DFT results

MS0 run on WAl5 [P6322], Cr atom occupying a W lattice site, 1 in 6 (remark: doubtful: it includes the strain energy of another functional's geometry) finished: energy of substitution = 0.87 eV